DFT results

Calculations on the (001) surface of RuGa2 (Fddd) (13.0 Å film) with r²SCAN+D3(BJ)-ATM yield a workfunction of 4.41 eV.

Calculations on the (101) CaLa4Au5 surface (P4/mmm, No. 123) (d_slab = 10.8 Å) with r²SCAN yield a mean nearest-neighbour distance of 3.092 angstrom, a film thickness (nucleus to nucleus) of 9.845 angstrom and a minimum atomic pair distance r_min of 2.994 angstrom.

With HSE06, we obtain for S_O in Cu3BiO4 (Pm-3n, No. 223) (1 out of 16) a DOS within ~0.4 eV of E_F of 0.301 states/eV per atom.

Calculations on the (010) AgCu2AuSn2 surface (Cmcm, No. 63) (d_slab = 6.3 Å) with r²SCAN yield a workfunction of 4.25 eV.

With HSE06+D3, we obtain for a 2D slab of Cu2TeCl6 (R-3, No. 148) (2L) an electron affinity χ of 3.96 eV.

Calculations on O_F (5-fold site) in CsAgF3 (I4/mcm, No. 140) (O doping level: 8.33%) with r²SCAN yield a lattice constant a of 6.216 angstrom, a c lattice constant of 9.068 angstrom, an average distance from the dopant site to its nearest neighbor of 2.019 angstrom and a per-atom volume change ΔV/V_0 of 0.006 %.

With HSE06, we obtain for Cs_K in KTaO3 (potassium tantalum oxide) (Pm-3m, No. 221) (Cs doping level: 25%) a lattice constant a of 4.016 angstrom, a mean distance between the dopant and its 12 nearest neighbours of 2.872 angstrom and a per-atom volume change ΔV/V_0 of 2.132 %.

Calculations on the (110) NbFe2In surface (Fm-3m, No. 225) (d_slab = 6.4 Å) with HSE06 yield a calculated band gap of 0.00 eV.

With MS-PBEl, we obtain for a neutral Te-on-Ti antisite in TiFeTe (F-43m) (48-atom cell, from the pure elements) (remark: doubtful: it includes the strain energy of another functional's geometry) a defect formation energy of 3.41 eV.

With r²SCAN+rVV10, we obtain for Y8SiBi3Te4 (R-3m, No. 166) a DOS within ~0.4 eV of E_F of 0.346 states/eV per atom.

With HSE06, we obtain for a (110)-oriented slab of SrCa2Al (thickness t ≈ 8 Å (ordered-cell indices), Y substitution at the outermost Ca sites) a DOS within ~0.2 eV of E_F of 0.774 states/eV per atom.

With r²SCAN, we obtain for neutral Vac_O (4-fold site) in Li2BaMnV2O8 (P-3, No. 147) (42-site supercell) a maximum atomic displacement in the host lattice of 0.172 angstrom.

With rSCAN, we obtain for TiV3In2 (Amm2, No. 38) a DOS within ~0.4 eV of E_F of 1.038 states/eV per atom.

With HSE06, we obtain for the (100) surface of Cd2Zn3S4Se (Imm2) (7.9 Å film) a calculated band gap of 2.87 eV.

With GGA-PBEsol, we obtain for neutral V_Hf (5-fold site) in Hf5Pt3 (P63/mcm, No. 193) (32-site supercell) a DOS within ~0.4 eV of E_F of 0.900 states/eV per atom.

With r²SCAN, we obtain for I_Te (site 3 of 6) in a sheet of SnSb3Te6 (1 out of 12) (remark: doubtful) a DOS within ~0.4 eV of E_F of 0.330 states/eV per atom.

With EV93, we obtain for ordered Pb2SnSTe0.5Se1.5 (Amm2, No. 38) a conduction-band effective mass of 1.58 m_0.

Calculations on the (100) GaAl2N3 surface (I-4m2, No. 119) (d_slab = 4.7 Å) with r²SCAN+D3(BJ) yield a γ_surf of 2.68 J m-2.

With HSE06, we obtain for chalcopyrite cadmium tin diarsenide (I-42d, No. 122) a calculated largest gap near E_F of 0.368 eV and a calculated energy gap between occupied and unoccupied states of 0.368 eV. Experiment gives CdSnAs2 (I-42d) a band gap of 0.26 eV (chalcopyrite, 0 K).

With HISS, we obtain for a 2D slab of TeSe2 (C2, No. 5) (3L) a calculated E_g (direct) of 2.308 eV and a hole eff. mass (directional harmonic avg.) of 0.487 m_0.

Calculations on V2CoNi2Si4 (P3m1) with GGA-PBEsol yield an enthalpy of formation of -0.26 eV/atom.

With HSE03, we obtain for rock-salt cerium monoxide a calculated band gap of 0.00 eV.

Calculations on ordered Sc2Te0.5Se0.5 (P21/m, No. 11) with GGA-PBEsol yield a lattice constant a of 6.189 angstrom, a b of 5.705 angstrom and a c lattice constant of 7.569 angstrom.

With GGA-PBEsol, we obtain for a neutral Pd vacancy in Ba8Pd3Cu (R-3m) (24-atom cell) a DOS within ~0.4 eV of E_F of 0.846 states/eV per atom.

With r²SCAN, we obtain for the (10-10) PtTe surface (P63/mmc, No. 194) (d_slab = 3.7 Å) a workfunction of 4.78 eV.

Calculations on neutral Hg_Cs in Cs2PdHgBr6 (I4/mmm, No. 139) (40-site supercell) with r²SCAN yield an average outward breathing displacement of the defect's nearest neighbours of -0.121 angstrom and a maximum atomic displacement in the host lattice of 0.310 angstrom.

With r²SCAN, we obtain for Se substituting for S (next to 4 Cd) in Cd4ZnS4Te (I-4m2) (1 in 12) a substitution energy E_sub of 0.13 eV.

Calculations on neutral V_Ga in Ba4SrGaAl5 (P-6m2, No. 187) (44-atom host supercell, chemical potentials taken from the elemental phases) with r²SCAN yield a defect formation energy of 0.80 eV.

Calculations on neutral Pb_i in MgPb2S2Se (I4/mmm, No. 139) (30-site supercell) with r²SCAN yield a maximum atomic displacement in the host lattice of 2.942 angstrom.

With r²SCAN, we obtain for the (110) Sc4ZrCu5 surface (P4/mmm, No. 123) (d_slab = 9.0 Å) a γ_surf of 1.41 J m-2.

Calculations on Sn_Ta in TaNb2MoC2 (P3m1, No. 156) (1 out of 4) with r²SCAN+rVV10 yield a DOS within ~0.4 eV of E_F of 0.348 states/eV per atom.

With PET-MAD-S 1.6 (machine-learned potential), we obtain for K4Bi3SbS4Se4 (Cm, No. 8) a Debye characteristic temperature from elastic data of 207.9 K.